{"compound": "NaCdAcBr6", "space_group": "P-31c", "method": "r2SCAN+rVV10", "volume [Å^3/atom]": 33.2}